DFT results

At the r2SCAN level, Rb$_{3}$Mg(PH$_{2}$)$_{2}$(PO$_{4}$) (P-1, no. 2) shows a density of 2.29 g/cc, an energy above the convex hull of competing phases of 50 meV per atom and a cohesive energy per atom of 3.73 eV per atom.
According to r²SCAN+rVV10, Ti$_{2}$CdC MAX phase has a density of 6.19 g/cc, an energy above the convex hull of competing phases of 15 meV per atom, a cohesive energy per atom of 5.36 eV per atom and a DOS at E$_{F}$ of 0.45 per eV per atom.
Experiment gives LiYF4 (I41/a) a band gap of 10.48 eV. According to HSE06, LiYF4 (I41/a) has a theoretical E$_{gap}$ of 10.33 eV.
According to r²SCAN+rVV10, CaPtBi (F-43m, no. 216) has a density of 9.73 g/cc, a cohesive energy per atom of 4.44 eV per atom and a DOS at E$_{F}$ of 0.633 per eV per atom.
According to HSE06, LiOH (P-3m1) has a theoretical E$_{gap}$ of 5.87 eV.
At the r2SCAN level, MnNi3Ga3Si2 (Cm) shows a density of 7.23 g/cc, an energy above the convex hull of competing phases of 134 meV per atom, a cohesive energy per atom of 4.19 eV per atom and a DOS at E$_{F}$ of 0.39 per eV per atom.
At the PBEsol level, SrThSc$_{2}$Si$_{2}$ (I4mm, no. 107) shows a net spin moment of 0.00 μ_B/atom.
At the r²SCAN+rVV10 level, the (001) face of CsRbCu$_{4}$O$_{3}$ (C2/m, no. 12) shows a surface energy σ of 0.26 J/m^2.
At the HSE06 level, K$_{2}$NiAs$_{2}$ (Cmcm, no. 63) shows a theoretical E$_{gap}$ of 1.41 eV.
At the r2SCAN level, K3GaO3 (C2/m) shows a mean atomic volume of 17.7 Å³/atom.
At the PET-MAD corrected by r²SCAN, by classical dynamics level, alpha-quartz-type BAsO$_{4}$ (remark: an upper limit) shows a log10 of the O tracer diffusion coefficient (or its upper bound) at 1200 K with 2% O vacancies, from MD with a DFT-corrected potential of -7.82 cm²/s and a log₁₀ σ_O (ionic, 1200 K, 2% of O sites vacant, value or upper limit) of -2.24 log₁₀ of S/cm.
According to VASP (mBJ), 6 µm of 2H-AlN, doped to 1e16 cm⁻³ has a BV of 3920 V, a tunneling current density at breakdown (log10) of -9.57 A/cm² and a field at which the electron impact ionization coefficient reaches 10⁴ cm⁻¹ of 6.76 MV/cm.